First-principles data

Within vdW-DF-C09, Ba₂LaTaO₆ (R3̄) (remark: doubtful: it includes the strain energy of another functional's geometry) is found to have a ΔEf of -3.45 eV per atom.